DFT results

- TiGeSi (F222), (110) surface plane, t_film = 6.3 Å: PBEsol mean distance to the closest neighbouring atom 2.456 angstrom, height difference between the highest and lowest nuclei in the film 5.934 angstrom, min. internuclear distance 2.407 angstrom
- MgZnO2 (Pmn21), (100) surface, 4.9 Å film: PBEsol mean distance to the closest neighbouring atom 1.903 angstrom, height difference between the highest and lowest nuclei in the film 3.285 angstrom, min. internuclear distance 1.869 angstrom
- WMoGe2Si2 (C2/m), (100) surface plane, t_film = 16.2 Å: PBE mean distance to the closest neighbouring atom 2.626 angstrom, height difference between the highest and lowest nuclei in the film 15.05 angstrom, min. internuclear distance 2.529 angstrom
- Ga3NO3 (P6_3/m), (0001) surface plane, t_film = 4.7 Å: PBEsol mean distance to the closest neighbouring atom 1.796 angstrom, height difference between the highest and lowest nuclei in the film 4.010 angstrom, min. internuclear distance 1.743 angstrom